crystal  system  functional  remark  result
clean Cu(111) single-crystal surface  ordered monolayer of the alcohol C18H38O (R-OH → RO* + ½ H2, R = octadecyl)  rev-vdW-DF2  this kind of calculation missed its lab check  packing density with the lowest energy per molecule (out of 3.64, 4.55 and 5.21) 4.55 molecules/nm²
bare anatase TiO2(101)  ordered monolayer of the alcohol C12H26O (R-OH → RO* + H*, R = dodecyl, H* on a surface anion)  rev-vdW-DF2  this kind of calculation missed its lab check; at one density or more, protons moved, so the layer isn't quite the equation's product  packing density with the lowest energy per molecule (out of 2.58, 3.45 and 5.17) 5.17 molecules/nm²
clean Ta(110) single-crystal surface  ordered monolayer of the thiol C12H26S (R-SH → RS* + ½ H2, R = dodecyl)  optB88-vdW on rev-vdW-DF2 geometries  this kind of calculation missed its lab check  packing density with the lowest energy per molecule (out of 3.72, 4.35 and 5.21) 3.72 molecules/nm²
bare α-Al2O3(0001)  ordered monolayer of the sulfonic acid C8H18O3S (R-SO3H → RSO3* + H*, R = octyl, H* on a surface anion)  BEEF-vdW on rev-vdW-DF2 geometries  this kind of calculation missed its lab check  packing density with the lowest energy per molecule (out of 2.56, 3.41 and 5.11) 2.56 molecules/nm²
pristine m-WO3(001)  ordered monolayer of the sulfonic acid C12H26O3S (R-SO3H → RSO3* + H*, R = dodecyl, H* on a surface anion)  BEEF-vdW on rev-vdW-DF2 geometries  this kind of calculation missed its lab check; at one density or more, protons moved, so the layer isn't quite the equation's product  packing density with the lowest energy per molecule (out of 1.84 and 3.69) 1.84 molecules/nm²
bare monoclinic HfO2(-111)  ordered monolayer of the thiol C6H5F9S (R-SH → RS* + H*, R = 1H,1H,2H,2H-perfluorohexyl, H* on a surface anion)  BEEF-vdW on rev-vdW-DF2 geometries  this kind of calculation missed its lab check; at one density or more, protons moved, so the layer isn't quite the equation's product  packing density with the lowest energy per molecule (out of 2.29 and 3.44) 2.29 molecules/nm²
bare wurtzite ZnO(10-10)  ordered monolayer of the thiol C18H38S (R-SH → RS* + H*, R = octadecyl, H* on a surface anion)  optB88-vdW on rev-vdW-DF2 geometries  this kind of calculation missed its lab check  packing density with the lowest energy per molecule (out of 2.98, 3.98 and 4.47) 2.98 molecules/nm²
pristine m-ZrO2(-111)  ordered monolayer of the amine C12H27N (R-NH2 → RNH2*, R = dodecyl)  r²SCAN+rVV10 on rev-vdW-DF2 geometries  this kind of calculation missed its lab check  packing density with the lowest energy per molecule (out of 2.25 and 4.51) 2.25 molecules/nm²